Sc3Rh2Au (P-3m1); PET-OMAD-S (machine-learned potential); enthalpy of formation -0.90 eV/atom
rutile SnO2, -2.4% biaxial strain in the (001) plane; DFT (LDA); theoretical energy band gap 1.34 eV; vs experiment: SnO2 (P42/mnm): band gap = 3.5 eV (n-type electrode)